GGA-PBEsol predicts that a (11-20)-oriented BaAuGe surface (space group No. 187) (11.1 Å film) has an electronic DOS in a window of about ±0.2 eV centered on the Fermi energy of 0.793 states/eV per atom.
TASK gives a (001)-oriented pyrite-type SiN2 surface (4.4 Å film) an E_vac − E_CBM of 1.33 eV.
GGA-PBEsol gives TaW5Mo6 (space group No. 71) an E_form of -0.06 eV atom⁻¹.
MACE-MPA-0 (machine-learned potential) gives CuBiO3 (space group Pnma) a minimum optical phonon frequency ω_min at the Γ point (imaginary modes negative) of 47.40 cm^-1.
DFT-LDA gives a neutral La vacancy defect (6-fold site) in La2CN3Cl (space group No. 65) (28-atom cell, from the pure elements) (remark: doubtful: it includes the strain energy of another functional's geometry) a formation energy of 6.92 eV.
HSE predicts that Y3PtPd2In3 (space group P-62m) has a calculated energy band gap of 0.00 eV.
r²SCAN gives LiLa2TaO6 (space group R-3) a calculated lowest direct bandgap of 4.543 eV.
r²SCAN predicts that a P substitutional on C (site 5 of 5) in Si6C5Ge (space group No. 6) (20% P) has an electronic DOS in a window of about ±0.4 eV centered on the Fermi energy of 0.127 states/eV per atom.
r2SCAN+SOC gives a C substitutional on B in Sc2Rh5AlB2 (space group No. 127) (1 in 8) an energy of substitution of 2.01 eV.
GGA-PBEsol predicts that a Pd substitutional on Au in Sr2AuZn5 (space group No. 11) (1 in 4) has an electronic DOS in a window of about ±0.4 eV centered on the Fermi energy of 0.508 states/eV per atom.
r2SCAN+SOC predicts that a (100)-oriented Ti4InGa surface (space group No. 12) (13.5 Å film) has an electronic DOS in a window of about ±0.2 eV centered on the Fermi energy of 1.191 states/eV per atom.
GGA-PBEsol gives SrIrGaO6 (space group No. 149) an electronic DOS in a window of about ±0.4 eV centered on the Fermi energy of 0.640 states/eV per atom.